Task: estimate the GGA-PBE result for Cs2FeO4 in P21/m.
Answer: mass density 3.55 g/cm^3, signed distance to the hull of all other phases (positive above) -190 meV per atom and cohesive energy of the solid 4.17 eV/atom

Q: What does r²SCAN+rVV10 give for Tl3As2Cl9 in P-3m1?
A: The volume is 27 Å3/atom.

Task: estimate the r²SCAN+rVV10 result for Cs2AgCrI6 in P-3m1.
Answer: magnetization M 0.0 μ_B/atom

Q: What does GGA-PBE give for LaAuIn2 in Cmcm?
A: The magnetization M is 0.0 μ_B/atom.